First-principles data

crystal & space group & system & theory & remark & result \\
\hline
ordered W$_{0.25}$Mo$_{0.75}$Se$_{2}$ & P$\bar{6}$m2 & - & PBE0 & - & calculated smallest direct gap 2.570 eV \\
ordered Cd$_{0.5}$Zn$_{0.5}$S & P$\bar{3}$m1 & - & GGA-PBEsol & - & calculated smallest direct gap 1.088 eV \\
TiPt$_{2}$NiSi$_{4}$ & Pm & - & DFT-LDA & doubtful: it includes the strain energy of another functional's geometry & formation energy -0.59 eV/atom \\
ScSn$_{2}$BiO$_{6}$ & Imm2 & P = 6 GPa & GGA-PBE & - & longest distance from O to its first shell of neighbours 2.201 Å; change in volume -7.461 % \\
ScZrRu$_{3}$Ni$_{3}$ & P$\bar{4}$m2 & P = 7.5 GPa & DFT-LDA & - & volume 12.9 Å³/atom \\
Pt3PdSi4 & Pm & - & r²SCAN & - & density of states within about 0.2 eV of the Fermi level 0.214 states/eV per atom \\
Al$_{6}$As$_{5}$Sb & P3m1 & (0001)-plane biaxial strain: +0.5% & PET-MAD-S 1.6 (machine-learned potential) & - & volume 24.1 Å³/atom \\
ordered Hf$_{0.5}$Ti$_{0.5}$S$_{2}$ & Pmmn & - & GGA-PBE & - & formation energy -1.39 eV/atom \\